N2O in Pnma by CCSD(T) on pairs of molecules (with Hartree-Fock, MP2 and D4 for the rest) => lattice energy by CCSD(T) 23.2 kJ/mol
I3Br in P-1 by CCSD(T) on pairs of molecules (with Hartree-Fock, MP2 and D4 for the rest) => lattice energy by CCSD(T) 173.9 kJ/mol